tetragonal La2YCd [P4/mmm, tetragonal] by DFT (PBEsol) (remark: doubtful) => density of states within about 0.2 eV of the Fermi level 1.365 states/eV per atom
rhombohedral Lu2RuNi3 [R-3m, rhombohedral], -2.4% biaxial strain in the (10-10) plane by DFT (PBEsol) => density of states within about 0.2 eV of the Fermi level 0.909 states/eV per atom, energy relative to the unstrained cell 13.51 meV/atom, mean in-plane stress, positive in tension -6.470 GPa
tetragonal RuAl2 [I4/mmm, tetragonal], +1.5% uniaxial strain along [001] by DFT (r2SCAN) (remark: without LO-TO splitting) => top optical phonon 447 cm-1
trigonal Sc3LaAl8 [P3m1, trigonal] by r²SCAN+SOC => volume 19.2 Å³/atom
tetragonal LaCoIrGe2 [I-4m2, tetragonal] by DFT (r2SCAN) => energy of formation -0.68 eV/atom
trigonal Co2AlSi2 [P-3m1, trigonal] by PET-OMat-S (machine-learned potential) => energy of formation -0.53 eV/atom
Ti2SiC [R3m] by LAK => density of states within about 0.2 eV of the Fermi level 0.412 states/eV per atom, mean Fermi velocity 4.986 10⁵ m/s
monoclinic In2SnCl2Br2 [C2/m, monoclinic] by SCAN+rVV10 => hole mass (harmonic mean over directions) 0.738 m_e